Al$_5$Ni$_2$Ta (I4/mmm), (100) facet, thickness t = 7.9 Å by SG4 (remark: doubtful: it includes the strain energy of another functional's geometry) => surface formation energy 2.0 J m-2
PtLa$_2$Ge$_3$ (Pmm2), K at the La position (next to 8 Ge and 4 Pt), sublattice concentration 1/8 by r2SCAN => mean density of states in a window of roughly ±0.4 eV centred on E$_F$ 0.390 states/eV per atom